First-principles data

r2SCAN predicts that a Zn atom (bonded to 4 O; to 5 O without the defect; 2.24 Å from the defect) at an O vacancy (charge 0; the missing O was bonded to 2 In and 1 Zn; nearest metals In at 1.6 Å, In at 1.7 Å, Zn at 2.2 Å, Ga at 3.2 Å and Zn at 3.3 Å) in low-density amorphous InGaZnO<sub>4</sub> (5.24 g/cm³) (remark: such values missed their lab check; a learned potential made the glass) has a ⁶⁷Zn NQCC (C_Q) of 25.4 MHz and an asymmetry parameter η of the electric field gradient tensor of 0.23.